Calculated properties

Within PET-MAD-S 1.6 (machine-learned potential), CdZn3Se2Te2 (Pm) (-1.2% biaxial strain in the (010) plane) is found to have a lowest optical phonon at the zone centre (negative if imaginary) of 40.34 cm⁻¹. LaAlPb (I4₁md) was studied in DFT (PBEsol), where its lowest optical phonon at the zone centre (negative if imaginary) equals -83.30 cm⁻¹. Within PET-OMat-S (machine-learned potential), ScIn₂N₃ (Immm) is found to have a lowest optical phonon at the zone centre (negative if imaginary) of 125.8 cm⁻¹. Sr₃Sc₂O₇ (I4/mmm) (keeping the Ba₃Sc₂O₇ lattice) was studied in MACE-MPA-0 (machine-learned potential), where its lowest optical phonon at the zone centre (negative if imaginary) equals -70.24 cm⁻¹.